First-principles data

Crystal	Case	Functional	Remark	Change in ideal tensile strength relative to the clean grain boundary [%]
Re substituting for Mo at the Σ5 (310)[001] symmetric tilt grain boundary in bcc Mo	0 K tensile test normal to the grain boundary with no lateral cell relaxation, one Re atom for every 0.31 nm² of boundary, 52-site bicrystal model measuring 5.2 Å in its narrowest direction with a boundary every 13 Å	RPBE	not checked against measurements; too small to tell from the scatter between runs	-7.2